We ran LDA on a (0001) slab of Mn3C2 (R-3c, rhombohedral) (8.8 Å film) and found that its density of states within about 0.2 eV of the Fermi level is 0.919 states/eV per atom, its spin polarisation near the Fermi level is -21.42 % and its largest spin moment on one atom is 2.150 μB.
We ran HSE06 on S incorporated on the O sublattice (S_O) in Ag2AsOF5 (Imm2, orthorhombic) (1 in 4) and found that its lattice constant a is 6.340 Å, its lattice constant b is 8.020 Å, its lattice constant c is 6.690 Å, its mean distance from the doped site to its nearest neighbour is 2.181 Å and its change in volume per atom is 4.720 %.
We ran r²SCAN+D4 on N substituting for O (site 2 of 4) in CuSeO4 (P-1) (1 in 24) and found that its net spin moment of the cell is 5 μB and its largest spin moment on one atom is 0.703 μB.
We ran BEEF-vdW on a (11-20) slab of Sr6Rh2Ag (P-31m, trigonal) (14.7 Å film) and found that its density of states within about 0.2 eV of the Fermi level is 0.748 states/eV per atom.
We ran HSE06 on a neutral Zn vacancy defect (Vac_Zn) in MgCdZnO3 (P6_3mc, hexagonal) (48-atom cell) and found that its calculated gap between filled and empty levels is 1.111 eV, its net spin moment of the cell is 2 μB and its largest spin moment on one atom is 0.626 μB.
When a (11-20) slab of RuNi3Cu2 (P3m1, trigonal) (6.3 Å film) is calculated with r²SCAN (remark: doubtful), the surface energy is 2.23 J/m2.
We ran mBEEF on the (100) surface of Ga2Al3PAs4 (Imm2) (8.0 Å film) and found that its calculated smallest direct gap is 1.993 eV.
When IrPdSi2 (Pmc2_1, orthorhombic) is calculated with r²SCAN+SOC (remark: doubtful: it includes the strain energy of another functional's geometry), the energy of formation is -0.65 eV/atom.